| compound | symmetry | case | functional | remark | result |
|---|---|---|---|---|---|
| amorphous In-Ga mixed oxide with a molar In-to-Ga ratio of 2:1 | - | In atom (bonded to 6 O at 2.11 to 2.26 Å), undefected host, quenched structure no. 3 | LAK on r2SCAN geometries | such values missed their lab check, which had only other elements; a learned potential made the glass | quadrupole coupling C_Q of ¹¹⁵In 147 MHz |
| amorphous In-Ga-Zn oxide (In:Ga:Zn = 1:2:1) | - | O atom (neighbours Zn at 1.97 Å (which has 5 O), In at 2.06 Å (5 O), In at 2.12 Å (6 O)), defect-free, quenched sample 7, 1 eV broadening, energy scale calibrated to ZnO's measured peak | LAK with a full core hole on r2SCAN geometries | such values missed their lab check; a learned potential made the glass | onset of the O K-edge absorption (where the cross-section reaches 0.25 Mb) 531.04 eV; centroid of the O K-edge absorption (over 528 to 548 eV) 538.24 eV; peak energy of the O K-edge absorption (1st of 3 peaks) 532.9 eV; peak energy of the O K-edge absorption (2nd of 3 peaks) 538.9 eV; peak energy of the O K-edge absorption (3rd of 3 peaks) 545.3 eV |
| H-terminated diamond(111), with one H on each top C atom | - | ordered monolayer of the alkyne C10H18 (C-H* + R-C≡CH → C-CH=CHR*, R = octyl), coverage 4.56 molecules nm⁻², 1 per surface cell | optB88-vdW on rev-vdW-DF2 geometries | this kind of calculation missed its lab check; such changes were mostly too negative | change in work function on coating (the step in the vacuum level, with no band bending) -0.47 eV |
| ordered Hf0.5Zr0.5O2 | Pc, #7 | H_i-Al_Zr, net magnetization 1 μB (q = -1), 0 μB (q = -2), metastable geometry for q = -2 | HSE06 hybrid DFT | one charge is never the lowest (negative U); the host also self-traps holes; such energies were too low in their lab check | vertical emission energy if radiative (hole capture at charge -2) 4.56 eV |